First-principles data

r2SCAN+rVV10//rev-vdW-DF2 predicts that the reaction Ni(tmeda)Cl2(g) + SiH4(g) → Ni(s) + tmeda(g) + SiCl2(g) + 2 H2(g) (tmeda: tetramethylethylenediamine) (remark: this method missed its lab check, putting depositions too far uphill) has a ΔE_rxn (electronic) of 1.50 eV, a reaction free energy at 200 °C with each gas at 1 bar of -0.17 eV, a reaction free energy at 300 °C with each gas at 1 bar of -0.48 eV and a reaction free energy at 400 °C with each gas at 1 bar of -0.78 eV.
RPBE//rev-vdW-DF2 predicts that the reaction W(CO)6(g) + 2 (CH3)2NNH2(g) → W(s) + 3 CH3NCH2(g) + 3 CO2(g) + HCN(g) (remark: this method missed its lab check, putting depositions too far uphill) has a ΔE_rxn (electronic) of -0.51 eV, a reaction free energy at 200 °C with each gas at 1 bar of -3.44 eV, a reaction free energy at 300 °C with each gas at 1 bar of -3.99 eV and a reaction free energy at 400 °C with each gas at 1 bar of -4.54 eV.
optB88-vdW//rev-vdW-DF2 predicts that the reaction 1/2 [Cu(iPr-amd)]2(g) + 1/2 N2O(g) → Cu(s) + CH3CH(CH3)NC(CH3)NC(CH3)CH3(g) + 1/2 N2(g) + 1/2 H2O(g) (iPr-amd: N,N'-diisopropylacetamidinate) (remark: this method missed its lab check, putting depositions too far uphill) has a ΔE_rxn (electronic) of -0.82 eV, a reaction free energy at 200 °C with each gas at 1 bar of -1.85 eV, a reaction free energy at 300 °C with each gas at 1 bar of -2.05 eV and a reaction free energy at 400 °C with each gas at 1 bar of -2.24 eV.